Calculated properties

Compound & Symmetry & System & Method & Debye temperature from elastic constants [K] \\
\hline
InSiO3 & P-31m, #162 & using the InGeO3 cell parameters & DFT-r2SCAN & 484.2 \\